First-principles data

According to MS2, trigonal PdTe2 (P-3m1, no. 164) (at a pressure of 1 GPa) (remark: doubtful: it includes the strain energy of another functional's geometry) has an enthalpy difference with respect to the pyrite-type structure of -53.27 meV/atom.